Computed values

Al<sub>5</sub>N<sub>3</sub>PBi (R3m); DFT-PBEsol; near-Fermi-level density of states (DOS, window half-width ≈ 0.2 eV): 0.168 states/eV per atom
Cu<sub>2</sub>ZnGaTe<sub>4</sub> (I-4), +1% axial strain along [100] at fixed cross-section; DFT-HSE06; near-Fermi-level density of states (DOS, window half-width ≈ 0.2 eV): 0.414 states/eV per atom; elastic strain energy: 0.637 meV/atom; uniaxial stress (tension positive): 0.763 GPa
Co3Ga (Fm-3m); DFT-r2SCAN; near-Fermi-level density of states (DOS, window half-width ≈ 0.2 eV): 0.819 states/eV per atom; average v<sub>F</sub>: 3.279 10⁵ m/s; near-E<sub>F</sub> spin polarization: -63.21 %; maximum spin magnetic moment on a single atom: 2.063 Bohr magnetons
ordered Ta<sub>0.5</sub>Nb<sub>0.5</sub>RuIr<sub>2</sub> (Pmm2); DFT-PBEsol; near-Fermi-level density of states (DOS, window half-width ≈ 0.2 eV): 0.668 states/eV per atom
Ti (P6/mmm), +1% uniaxial strain along [0001], other dimensions held; DFT-HSE06 (remark: doubtful: the average over energy may be far from the value at the Fermi level itself, and can even change the other way); near-Fermi-level density of states (DOS, window half-width ≈ 0.2 eV): 0.481 states/eV per atom
TaN (P6<sub>3</sub>mc); LDA (VWN); near-Fermi-level density of states (DOS, window half-width ≈ 0.2 eV): 0.223 states/eV per atom
WMoRuNi (Pmm2), -1.6% strain applied along the [010] axis; AM05; near-Fermi-level density of states (DOS, window half-width ≈ 0.2 eV): 0.934 states/eV per atom; average v<sub>F</sub>: 3.400 10⁵ m/s; elastic strain energy: 4.465 meV/atom; uniaxial stress (tension positive): -6.662 GPa
TlGaSTe (P3m1), +1% biaxial strain in the (0001) plane; DFT (LDA); near-Fermi-level density of states (DOS, window half-width ≈ 0.2 eV): 0.102 states/eV per atom
USi<sub>3</sub> (Pm-3m), (001)-plane biaxial strain: +1.5%, cell clamped out of plane; OFR2; near-Fermi-level density of states (DOS, window half-width ≈ 0.2 eV): 0.771 states/eV per atom; average v<sub>F</sub>: 4.132 10⁵ m/s; elastic strain energy: 6.639 meV/atom; half-trace of the in-plane stress tensor (compression negative): 4.553 GPa
PtPd<sub>3</sub>Ni<sub>2</sub>Si<sub>3</sub> (Amm2), (001)-plane biaxial strain: +1.5%, cell clamped out of plane; vdW-DF2; near-Fermi-level density of states (DOS, window half-width ≈ 0.2 eV): 0.252 states/eV per atom
MgMnRu<sub>4</sub>Ga<sub>2</sub> (P4/mmm), at 5 GPa; DFT-PBEsol; near-Fermi-level density of states (DOS, window half-width ≈ 0.2 eV): 0.809 states/eV per atom; near-E<sub>F</sub> spin polarization: 7.92 %; maximum spin magnetic moment on a single atom: 2.430 Bohr magnetons; spin-orbit-induced magnetic anisotropy energy (positive for an easy axis): 0.015 meV/atom; magnetocrystalline anisotropy energy per unit volume (positive values favor an easy axis): 0.186 MJ/m³; m<sub>L</sub> (most magnetic element): 0.029 Bohr magnetons
Ag<sub>2</sub>CuAu<sub>2</sub> (I4mm); r²SCAN+rVV10 (remark: doubtful); near-Fermi-level density of states (DOS, window half-width ≈ 0.2 eV): 0.245 states/eV per atom
UAgP<sub>2</sub> (I4/mmm); HISS; near-Fermi-level density of states (DOS, window half-width ≈ 0.2 eV): 0.258 states/eV per atom; near-E<sub>F</sub> spin polarization: 57.39 %; maximum spin magnetic moment on a single atom: 1.937 Bohr magnetons
ordered CuS<sub>0.8</sub>Te<sub>0.2</sub> (I-4); TPSS; near-Fermi-level density of states (DOS, window half-width ≈ 0.2 eV): 0.783 states/eV per atom
MnAlB (C2/m), +3.6% biaxial strain in the (001) plane; DFT-PBEsol; near-Fermi-level density of states (DOS, window half-width ≈ 0.2 eV): 0.301 states/eV per atom; elastic strain energy: 27.56 meV/atom; half-trace of the in-plane stress tensor (compression negative): 11.19 GPa
TaNbN2 (P-3m1), +1.5% biaxial strain in the (11-20) plane, other dimensions held; DFT-PBEsol; near-Fermi-level density of states (DOS, window half-width ≈ 0.2 eV): 0.266 states/eV per atom; elastic strain energy: 11.38 meV/atom; half-trace of the in-plane stress tensor (compression negative): 11.79 GPa